r²SCAN predicts that orthorhombic Cu3SbTe4 (Pmm2, No. 25) (Aem2 ordering) (remark: doubtful: it includes the strain energy of another functional's geometry) has a relative energy E_rel (reference: I-42m ordering) of 49.38 meV per atom. AM05 gives monoclinic MgIn2SnAs4 (C2, No. 5) (remark: doubtful: it includes the strain energy of another functional's geometry) a relative energy E_rel (reference: I-42m ordering) of 5.121 meV per atom. MACE-MPA-0 (machine-learned potential) predicts that orthorhombic ordered Hg0.75Zn0.25Te (Amm2, No. 38) has a relative energy E_rel (reference: I-42m ordering) of 7.170 meV per atom. HISS gives orthorhombic YLu3Cu4C4 (Pmm2, No. 25) (remark: doubtful: it includes the strain energy of another functional's geometry) a relative energy E_rel (reference: I-42m ordering) of -0.168 meV per atom. optPBE-vdW gives Ag2CdSiTe4 (C2) (remark: doubtful: it includes the strain energy of another functional's geometry) a relative energy E_rel (reference: I-42m ordering) of -6.647 meV per atom. LDA predicts that orthorhombic Ag2CdSnSe4 (Ama2, No. 40) (remark: doubtful: it includes the strain energy of another functional's geometry) has a relative energy E_rel (reference: I-42m ordering) of 67.22 meV per atom. SOGGA11 predicts that orthorhombic Cu2GaMnSe4 (Aem2, No. 39) (remark: not the ground state; doubtful: it includes the strain energy of another functional's geometry) has a relative energy E_rel (reference: I-42m ordering) of 6.264 meV per atom. r²SCAN gives orthorhombic Cu2InGaTe4 (Amm2, No. 38) a relative energy E_rel (reference: I-42m ordering) of 9.380 meV per atom. MS-B86bl predicts that monoclinic Ag2Li2TiS4 (C2, No. 5) (remark: doubtful: it includes the strain energy of another functional's geometry) has a relative energy E_rel (reference: I-42m ordering) of -29.65 meV per atom. HSE06 gives Hg4SSeTe2 (P1) (remark: doubtful: it includes the strain energy of another functional's geometry) a relative energy E_rel (reference: I-42m ordering) of -4.620 meV per atom. LDA gives orthorhombic CuGa2Te4 (Ama2, No. 40) (remark: doubtful: it includes the strain energy of another functional's geometry) a relative energy E_rel (reference: I-42m ordering) of -1.063 meV per atom. PBEsol gives orthorhombic Na2InGaTe4 (Pmm2, No. 25) a relative energy E_rel (reference: I-42m ordering) of 4.392 meV per atom. PBEsol+D3(BJ)+U predicts that monoclinic Cu2GaAlS4 (C2, No. 5) (remark: doubtful: it includes the strain energy of another functional's geometry) has a relative energy E_rel (reference: I-42m ordering) of -9.976 meV per atom. PBEsol gives monoclinic BeAg2SnTe4 (C2, No. 5) a relative energy E_rel (reference: I-42m ordering) of -32.41 meV per atom. Hartree-Fock gives orthorhombic Zn2CuGaSe4 (Pmm2, No. 25) (remark: doubtful: it includes the strain energy of another functional's geometry) a relative energy E_rel (reference: I-42m ordering) of 52.45 meV per atom. LDA gives orthorhombic Cd2GeSe4 (Ama2, No. 40) (remark: doubtful: it includes the strain energy of another functional's geometry) a relative energy E_rel (reference: I-42m ordering) of 86.78 meV per atom.